Q: What does DD-RSH-CAM+SOC give for S5 Sn1 Zn4 (space group Imm2, orthorhombic) (same cell size and shape as SnZn4Se5) (remark: doubtful: the cells may differ in a second way, such as a distortion that only some of them made, so their differences needn't come from the stated change)?
A: The calculated minimum direct band gap is 3.021 eV.